DFT results

amorphous In-Ga-O with In:Ga = 2:1, Ga atom (bonded to 4 O; 3.43 Å from the defect) at an O vacancy (charge +2; the missing O was bonded to 2 In and 2 Ga; nearest metals Ga at 2.2 Å, In at 2.6 Å, In at 2.7 Å, Ga at 2.7 Å and Ga at 3.4 Å) by r²SCAN (remark: such values missed their lab check; a learned potential made the glass) -> C_Q(⁷¹Ga) 13.5 MHz, electric field gradient asymmetry parameter 0.56
amorphous Ta2O5, reaction Ta-O + H2O → Ta-OH + H-O of one molecule with one Ta-O bond, at one 1.85 Å bond picked for a low transition state, with the attacked Ta bonded to 5 O, and the leaving O to 2 Ta at an angle of 134° to the bond, in the product by r2SCAN+rVV10 (remark: a learned potential made the glass; other bonds change too; the attacked bond doesn't fully break) -> Ta–O distance (attacked atom to leaving atom) 2.02 Å, distance between the attacked Ta and the O of the molecule 2.11 Å, O–H distance (O from the molecule, H the transferred atom) 2.35 Å, r(leaving O···transferred H) 0.98 Å
amorphous SiO₂ containing one OH for every six silicon atoms (simulated as Si₃₆O₇₅H₆), one N2 molecule, diffusion bottleneck in a single cell, its center 2.33 Å from the closest atom of the guest-free glass, closest contact d(N–O) = 2.66 Å by r2SCAN on r2SCAN+rVV10 geometries (remark: not checked against measurements; the glass is a bond-switching model) -> permeation barrier (highest point on the lowest-barrier path through the glass, relative to the free gas) 0.55 eV, E_a for diffusion (highest transition state on the easiest route through the glass vs. the most stable site) 0.64 eV
AlF₃ bulk phase (R-3c), etch reaction AlF3(s) + N2H4(g) → AlF3(N2H4)(g) by RPBE//r2SCAN+rVV10 (remark: only r2SCAN+rVV10 has a lab check's verdict) -> ΔE_overall per atom removed 0.36 eV
amorphous In-Ga-Zn oxide (In:Ga:Zn = 3:1:1), O atom (bonded to 3 In and 1 Zn; 1.70 Å from the defect) at an O vacancy (charge +2; the missing O was bonded to 2 In and 2 Zn; nearest metals In at 2.2 Å, In at 2.3 Å, Zn at 2.4 Å, Zn at 2.8 Å and Zn at 3.0 Å) by HSE06 on r2SCAN geometries (remark: such values missed their lab check; a learned potential made the glass) -> ¹⁷O quadrupolar coupling constant C_Q 2.99 MHz
amorphous HfO₂ with 6.7 OH/nm², reaction MoO2Cl2 → MoO2Cl* + Cl* at a full inhibitor layer of (dimethylamino)trimethylsilane (bound by SiMe3(NMe2) + H* → SiC3H9* + C2H7N; 2.5 per nm²), supercell area of 1.19 nm² by r2SCAN+rVV10 (remark: not checked against measurements; one patch of a glass that a learned potential made) -> E_TS relative to the separated reactants 0.03 eV, E_TS − E_IS, with the adsorbed state as initial state (IS) 1.22 eV, change in transition-state energy on inhibition, inhibited minus uninhibited, most favourable site on each surface 1.76 eV
the gas-phase ion-pair formation e⁻ + AsMe2(iPr) → AsMe(iPr)⁺ + CH3⁻ + e⁻ by r2SCAN-D4//ωB97X-D3(BJ) (remark: not checked against measurements) -> thermodynamic threshold energy at 0 K 10.07 eV
clean α-Al₂O₃(0001), surface O atom (bonded to 3 Al, and to Si of the adsorbate; 0.2 Å below the adsorbate-free surface's top heavy atom) beside reacted SiH2Cl2 (split into SiH2 (on O) and 2 × Cl (on Al)), adsorbate coverage of 0.73 per nm² by r2SCAN+rVV10 (remark: other products may be lower) -> smallest bonded O–Al distance 1.79 Å, length of the longest oxygen–aluminum bond 1.93 Å, length of the O-Si bond to the adsorbed species 2.00 Å
Bi-doped SiGe (F-43m, 3.7×10²⁰ cm⁻³, 1.56% of Ge sites substituted), neutral dopants arranged periodically in an ordered alloy, fixed undoped r2SCAN cell, without spin-orbit interaction by r²SCAN (remark: the same calculation in HSE06 missed its lab check) -> calculated ΔE_g on doping (host-like band edges) -0.028 eV
single Ru atom adsorbed on Cu(100) at a biaxial strain of −1.5% by r2SCAN+rVV10 (remark: this method missed its lab check on metal adatoms) -> adsorption energy referenced to the isolated gas-phase atom (negative if bound) -3.835 eV
substitutional H atom in the top layer of W(110), H sits at the side of the vacancy, whose formation is included by rev-vdW-DF2 (remark: metastable, as the impurity lies lower away from the site) -> vertical position of H above the clean surface's outermost atoms 0.87 Å, H offset from the lattice site 1.70 Å, closest hydrogen–tungsten contact distance 1.91 Å, Bader charge on H -0.43 e, maximum host-atom displacement 0.09 Å
gas-phase DI channel e⁻ + H₂NO → 2e⁻ + HNO⁺ + H by B2GP-PLYP-D3(BJ)//ωB97X-D3(BJ) (remark: not checked against measurements) -> thermodynamic threshold energy at 0 K 12.74 eV
pair of neutral Ar and Cu atoms in vacuum, energies in the center-of-mass system, collision at zero impact parameter, lowest state found by scalar-relativistic ωB97M-V (remark: not checked against measurements) -> r_min at 1000 eV 0.501 Å, r_min at 3000 eV 0.3332 Å
gas-phase ion-pair formation e⁻ + SnMe3(CH2tBu) → SnMe2(CH2tBu)⁺ + CH3⁻ + e⁻ by B2GP-PLYP-D3(BJ)//ωB97X-D3(BJ) (remark: not checked against measurements) -> thermodynamic threshold energy at 0 K 8.97 eV
m-ZrO₂(1̄11) hydroxylated with 4.5 bridging OH nm⁻², tricarbonyl(1,3-cyclohexadiene)ruthenium adsorbed, supercell area of 1.33 nm² by transition-state theory on optB88-vdW//r2SCAN+rVV10 (remark: not checked against measurements) -> k_B T² d ln k_des/dT for molecular desorption at 250 °C 0.78 eV, log10[k_des,mol (s⁻¹)] at 150 °C 8.9, log10[k_des,mol (s⁻¹)] at 250 °C 10.7, log10[k_des,mol (s⁻¹)] at 350 °C 11.9, log10[k_des,mol (s⁻¹)] at 450 °C 12.8
Al_Ga + F near the interface of amorphous Al₂O₃ on amorphous InGaZnO₄, distance from interface 1 into the amorphous InGaZnO₄: 0.4 Å by TASK (remark: one site in one model; shallow levels aren't counted; includes a wider rearrangement of the stack; a charge that is stable in HSE06 wasn't tried in r2SCAN) -> preferred charge state for a Fermi level at the valence band top of amorphous InGaZnO₄ 2 e, thermodynamically stable charge state for E_F at the a-InGaZnO₄ CBM -1 e